At the HSE06 level, CuSb₃(PO₄)₆ (R3) shows a calculated E_g of 2.98 eV.
According to HSE06, C₁₆H₂₈N₆O₁₈P₄Zn₂ (P1̄) has a calculated E_g of 5.42 eV.
At the HSE06 level, intermetallic La₂Rh₂Sn (P4/mbm) shows a calculated E_g of 0.00 eV.
At the HSE06 level, Na₄VS₄ (sodium vanadium sulfide) (I4̄2m) shows a calculated E_g of 2.03 eV.